HSE06+D3 gives a nanosheet of TiCl2 (Fmm2, orthorhombic) (N = 2 layers) a calculated direct gap Eg,dir of 1.630 eV. HSE06 predicts that a Ga2AlB2As5(010) slab (Cm, monoclinic) (7.4 Å thick film) has a calculated direct gap Eg,dir of 1.488 eV. HSE06 gives an In2Ga3As2Sb3(100) slab (Imm2, orthorhombic) (8.6 Å thick film) a calculated direct gap Eg,dir of 1.001 eV. HSE06 gives IrPTe (Pmn21, orthorhombic) a calculated direct gap Eg,dir of 1.868 eV and a hole eff. mass (directional harmonic avg.) of 0.264 m₀.